elemental silicon (Fd-3m, cubic), C substituting for Si at the vacancy-type Frank partial dislocation, Burgers vector 1/3⟨111⟩, line along ⟨110⟩, fault plane (111), core structure: 5/7 ring, with every atom fourfold, one defect per 15.4 Å of line
functional: HSE06 on r2SCAN geometries
remark: not checked against measurements
lowest-formation-energy charge state in the dislocation core, EF at midgap: 0.00 e
most stable charge state in the bulk with the Fermi level at mid-gap: 0.00 e